Calculated properties

We ran PBEsol on Al2Pt4TiY (space group P-6m2) and found that its B_0 is 163 GPa. When Ru2YB2 (space group I4/mmm) is calculated with HSE06, the formation energy per atom is -0.65 eV/atom. When InAuAg2 (space group P4/mmm) is calculated with r2SCAN, the ρ is 11.91 g/cm³, the average nearest-neighbour interatomic distance is 2.896 Å, the average distance from Ag to its 12 nearest neighbors is 2.965 Å and the average distance from Au to its 12 nearest neighbors is 2.965 Å. When NaGeP (space group P3m1) is calculated with PBEsol (remark: without LO-TO splitting), the highest phonon wavenumber at q = 0 (without LO–TO splitting) is 362 1/cm.